DFT results

formula; symmetry; case; functional; remark; result; experiment
ZrYN2; P4/mmm; (110) face, 9.4 Å thick; GGA-PBEsol; -; density of electronic states g(E) within roughly 0.2 eV on either side of the Fermi level 0.175 states/eV per atom; -
CaB2NbO6; R-3; neutral Li interstitial, 40-atom cell; r2SCAN meta-GGA; -; density of electronic states g(E) within roughly 0.4 eV on either side of the Fermi level 0.639 states/eV per atom; -
rock-salt SrS; -; -; MS2; doubtful: it includes the strain energy of another functional's geometry; E_form -2.36 eV/atom; formation enthalpy -108.1 kcal/mol (NaCl type)
Pt8ZrSn7; C2/m; close pair; GGA-PBEsol; doubtful; energy change ΔE on forming the pair from isolated defects -0.009 eV; -
Ag7Cu2; P-31m; -; DFT-LDA; doubtful: it includes the strain energy of another functional's geometry; E_form 0.10 eV/atom; -
In2Si2O7; C2/m; -; GGA-PBEsol; -; E_form -2.35 eV/atom; -
Ga2Mn2YC; P4/mmm; neutral gallium vacancy (V_Ga), 24-site supercell; GGA-PBEsol; -; "density of electronic states g(E) within roughly 0.4 eV on either side of the Fermi level 0.616 states/eV per atom; degree of spin polarisation around EF -25.44 %; cell spin magnetic moment 8.444 μ_B; largest atomic spin magnetic moment 1.258 μ_B"; -
Mg3BN3; P4/mmm; Pt substituting for B, 1 in 8; r²SCAN+rVV10; -; "cell spin magnetic moment 3 μ_B; largest atomic spin magnetic moment 0.575 μ_B"; -